{"formula": "intact Ge–Si bond near the interface between SiO2 and Ge(001)", "case": "0.2 Å into the amorphous SiO2 from interface 2, at a site bonded to 2 Ge + 1 O + 1 Si, Fermi level at the VBM of Ge", "xc": "HSE06", "remark": "one site in one model; includes a wider rearrangement of the stack; the defect moves or rebonds away from this site; not checked against measurements", "ΔEf for charge +1 relative to the neutral site as built [eV]": 0.23}
{"formula": "regular Si atom (as a self-trapping site) near the interface of HfO2/SiO2 on Si(001)", "case": "2.4 Å into the amorphous SiO2 from interface 1, the upper (001) face of Si against SiO2, at a site bonded to 4 O, Fermi level at the VBM of Si", "xc": "HISS", "remark": "one site in one model; not checked against measurements", "ΔEf for charge 0 relative to the neutral site as built [eV]": 0.00}